r2SCAN's bands fitted to HSE06's (with spin-orbit coupling) run on BeGeN2 in Pna21 finished: HSE06+SOC band gap of the bands used = 5.03 eV
r2SCAN run on Sc2Nb2C3 in P4/mmm finished: ΔE_f = -0.61 eV/atom
r2SCAN+U run on Cu3MoO6 in P1 finished: largest local moment = 0.68 μB, magnetization = 0.00 T, FM stabilisation energy against the most favourable competing order = -14 meV per magnetic atom
perturbation theory (r2SCAN) run on chalcopyrite ZnSiSb2, temperature: 600, bands: hse06, carriers: holes, doping: 19 finished: ε_∞ (AMSET input) = 14.4
r2SCAN+D4 run on ScSi3Te6 in R3 finished: bulk modulus K = 26 GPa
DD-r2SCANH with spin-orbit coupling run on HgCdBe2Te4 in I-42m finished: DD-r2SCANH minimum direct gap minus fundamental gap = 0.30 eV
r2SCAN+rVV10 run on AgInTe2 in Pna21 finished: ΔE_f = -0.32 eV/atom [lab value: AgInTe2 (I-42d): formation enthalpy -123 kJ/mol]
r2SCAN run on Sm5TaMoO12 in C2 finished: static ε_r = 15.9
r2SCAN run on alpha-GeSe finished: net magnetization = 0.00 Bohr magnetons per atom
r2SCAN+rVV10 run on In2Te in P-3m1 finished: shear elastic modulus = 12 GPa, Young's modulus E = 31 GPa
r2SCAN run on CaMgSn2O6 in R3 finished: bulk modulus K = 143 GPa
r2SCAN run on Ti2Pt9Sn in P-3m1 finished: mean atomic volume = 15.5 A^3/atom